According to ωB97M-V/SMD//B3LYP-D4, the first TS of the aqueous Zr(OH)3-OZr(OH)3 + HF reaction (Zr-O bond breaking, cluster model of ZrO2) (6 further explicit waters, etchant at 1 mol/L, a path on which the metal first binds the new group; at this point: Zr-F forms) has a Zr-O Wiberg bond order (bond to the leaving group) of 0.81, an intrinsic atomic orbital partial charge on the central zirconium atom of 1.71 e, an intrinsic atomic orbital (IAO) charge of the departing oxygen of -0.82 e and a Wiberg bond index of the forming Zr–F bond of 0.12.

According to ωB97M-V/SMD//B3LYP-D4, the second intermediate in the aqueous cleavage of the Zr-O bond of Zr(OSiH3)2(OH)-OSiH3 (a cluster model of a silicate of Zr) by HF with H3O⁺ (3 further explicit waters, etchant at 1 mol/L, its parts already together, a path on which the metal first binds the new group; at this point: with the bond whole and a new group other than water on the metal) has a Zr-O Wiberg bond order (bond to the leaving group) of 0.86, an intrinsic atomic orbital partial charge on the central zirconium atom of 1.79 e, an intrinsic atomic orbital (IAO) charge of the departing oxygen of -0.92 e and a WBI(Zr–F, new bond) of 0.71.

At the ωB97M-V/SMD//B3LYP-D4 level, the second intermediate species formed when an aqueous HF2⁻ ion breaks the zirconium–oxygen bond of the ZrO2 model compound Zr(OH)3-OZr(OH)3 (no further explicit waters, etchant at 1 mol/L, a path on which the metal first binds the new group; at this point: with the bond whole and a new group other than water on the metal) shows a Zr-O Wiberg bond order (bond to the leaving group) of 0.89, an intrinsic atomic orbital partial charge on the central zirconium atom of 1.82 e and an intrinsic atomic orbital (IAO) charge of the departing oxygen of -0.86 e.